r2SCAN shifted to the HSE06 gap predicts that LiH3As2O7 (C2/m) has a threshold energy for direct absorption of 1 per micrometer of 6.04 eV, a theoretical absorption edge offset above Eg of 0.32 eV, a threshold energy for direct absorption of 10 per micrometer of 6.70 eV, a coefficient of direct absorption for 589 nm light of 0.00 per μm and a theoretical maximum power conversion efficiency of a 0.5 μm thick solar cell from direct absorption of 0.0 %.

r2SCAN+U predicts that Ni2Mn3Ti(PO4)6 (P1) has a modulus of elasticity in shear of 53.2 GPa, a Young's modulus of 142 GPa, a lateral contraction ratio ν of 0.33, a D_calc of 3.53 g/cm3, a bulk modulus of 140 GPa and a universal elastic anisotropy index of 0.72.

r2SCAN predicts that Lu2PdO4 (Cmce) has a conduction-band effective mass along c of 1.4 mₑ and a b-axis electron effective mass of 1.4 mₑ.

HSE06 predicts that CoHfCl6 (C2/c) has a theoretical band gap of 4.33 eV.

r2SCAN predicts that Ag5Sn2 (C2/c) has an avg. Bader charge (Ag) of -0.08 e and an avg. Bader charge (Sn) of 0.21 e.

r2SCAN+U predicts that Ni2MnFe3(PO4)6 (R3) has a maximum ρλ over the transport axes of 181 ×10⁻¹⁶ Ω m² and a transport spin polarization of 36 %.

r2SCAN predicts that CaRhF6 (R-3) has a modulus of elasticity in shear of 13.9 GPa, a Young's modulus of 32.6 GPa, a lateral contraction ratio ν of 0.17, a D_calc of 3.66 g/cm3, a bulk modulus of 14.0 GPa and a universal elastic anisotropy index of 7.3.

r2SCAN gives CrNi9Ge2 (P4/mmm) an unscreened Drude plasma frequency ħω_p of 2.27 eV, a minimum principal-axis bare plasma energy ħω_p,min of 1.97 eV, a position of the lowest plasmon resonance of 17.45 eV, a plasmonic figure of merit −ε′/ε″ at 633 nm of 0.47, a solar absorptance of an opaque sample of 34 % and a T_vis of a 10 nm film of 18 %.

r2SCAN+rVV10 predicts that RbHoSnBr6 (P312) has a closest Ho–Br contact distance of 2.78 Å, a closest Sn–Br contact distance of 2.96 Å and a closest Rb–Br contact distance of 3.37 Å.

r2SCAN+U predicts that SrCrF4 (C2/c) has an elastic constant C44 of 28.8 GPa, an elastic constant C55 of 8.2 GPa, an elastic constant C66 of 30.0 GPa, an elastic constant C15 of 2.9 GPa, an elastic constant C25 of -4.0 GPa and an elastic constant C35 of 3.8 GPa.

r2SCAN predicts that Hf2Mn3Ge (P6_3/mmc) has a Mn NQCC (absolute value) of 26.3 MHz, a highest nuclear quadrupole resonance frequency of manganese of 7.58 MHz, a Ge-site Vzz of -5.09 ×10²¹ V/m², a η of the EFG at Ge of 0.21, a Ge NQCC (absolute value) of 24.1 MHz and a highest nuclear quadrupole resonance frequency of germanium of 4.01 MHz.

r2SCAN predicts that La2PtSi3 (Fmmm) has a modulus of elasticity in shear of 65.2 GPa, a Young's modulus of 161 GPa, a lateral contraction ratio ν of 0.24, a D_calc of 7.00 g/cm3, a bulk modulus of 99.0 GPa and a universal elastic anisotropy index of 0.17.

r2SCAN gives ZnGe13Si17P (Pm) a closest Si–P contact distance of 2.26 Å, a closest Zn–P contact distance of 2.34 Å, a minimum Si–Si interatomic distance of 2.35 Å, a closest Ge–P contact distance of 2.36 Å, a closest Ge–Si contact distance of 2.39 Å and a closest Zn–Si contact distance of 2.39 Å.

r2SCAN predicts that Ga2Sn (I4/mmm) has a Ga-site Vzz of -1.09 ×10²¹ V/m², a η of the EFG at Ga of 0.00, a Ga NQCC (absolute value) of 4.52 MHz, a highest nuclear quadrupole resonance frequency of gallium of 2.26 MHz, a Sn-site Vzz of -1.29 ×10²¹ V/m² and a η of the EFG at Sn of 0.00.

r2SCAN+U predicts that Mn6O7F5 (Cm) has a distance to the convex hull of 27 meV/atom and a D_calc of 4.51 g/cm3.

r2SCAN+rVV10 predicts that C11H7N5 (Cc) has an avg. Bader charge (C) of 0.32 e, an avg. Bader charge (H) of 0.09 e and an avg. Bader charge (N) of -0.83 e.

r2SCAN predicts that Ba3Pd4Ge2 (C2/m) has an imaginary part of the dielectric constant due to interband transitions at 3 eV of 7.5 and an imaginary part of the dielectric constant due to interband transitions at 5 eV of 5.8.

r2SCAN+U predicts that Co6OF11 (Cm) has a conduction-band effective mass along c of 12 mₑ.

r2SCAN predicts that SrC8 (P6/mmm) has an optical absorption per unit volume of a small spherical particle in water between 400 and 700 nm of 63 μm²/μm³ and an optical absorption per unit volume of a small spherical particle in water between 700 and 1350 nm of 8.6 μm²/μm³.

r2SCAN gives ZrNi9Zn2 (P4/mmm) a V/N of 11.6 A^3/atom.

r2SCAN+rVV10 predicts that Co3AuSb12 (R-3) has a magnitude of the spin contribution to the cobalt magnetic moment in the presence of SOC of 0.40 μ_B and a total spin moment (SOC included) of 1.14 μB per formula unit.

r2SCAN predicts that the 193Ir Mössbauer spectrum of La2Ir4Sb3As (P-4m2) has a mean isomer shift δ with respect to metallic iridium of -0.68 mm/s.

r2SCAN predicts that Fe2AsTe3 (Pm) has a formation energy from the elements of -0.04 eV per atom.

r2SCAN+U gives AgMn3O8 (C2/m) a B/G ratio of 2.13, a compressional wave velocity of 4.93 km/s, a sound velocity vT (shear mode) of 2.65 km/s, a mean sound speed of 2.96 km/s, a Debye characteristic temperature of 380 K and a κph,min of 1.1 W/m-K.